DFT results

According to r²SCAN, KSbF4 (Pmmn) has a splitting of the top two valence bands of 0.00 eV. According to r2SCAN+rVV10, RbVS3 (Cmc21) has a splitting of the top two valence bands of 0.17 eV. According to r²SCAN, K2Cu4Sc4S9 (C2/m) has a splitting of the top two valence bands of 0.08 eV. At the r²SCAN level, beta-hafnium oxyphosphate shows a splitting of the top two valence bands of 0.00 eV. According to r²SCAN, Li2PdTeO6 (Pnn2) has a splitting of the top two valence bands of 0.00 eV. According to r²SCAN, KLi2Cu3As2 (R-3m) has a splitting of the top two valence bands of 0.00 eV. According to r²SCAN, AuTaS3 (Pnma) has a splitting of the top two valence bands of 0.00 eV. According to r2SCAN+rVV10, C8H9BF5NS (P-1) has a splitting of the top two valence bands of 0.08 eV. At the r²SCAN level, cubic lanthanum(III) oxide (Ia-3) shows a splitting of the top two valence bands of 0.06 eV. According to r²SCAN, RbPbPO4 (P21/m) has a splitting of the top two valence bands of 0.00 eV. At the r²SCAN level, Mg4P2O (I4/mmm) shows a splitting of the top two valence bands of 0.04 eV. According to r2SCAN+rVV10, Hf2SeS3 (P-3m1) has a splitting of the top two valence bands of 0.00 eV. At the r2SCAN+rVV10 level, CaBi2S4 (Cmcm) shows a splitting of the top two valence bands of 0.03 eV. According to r2SCAN+rVV10, ordered MgTe0.25Se0.75 (R3m) has a splitting of the top two valence bands of 0.00 eV. According to r2SCAN+rVV10, ordered Cs0.25K0.5Li0.25Cl (Cmcm) has a splitting of the top two valence bands of 0.00 eV. According to r2SCAN+rVV10, Cs2BiCuBr6 (Fm-3m) has a splitting of the top two valence bands of 0.27 eV.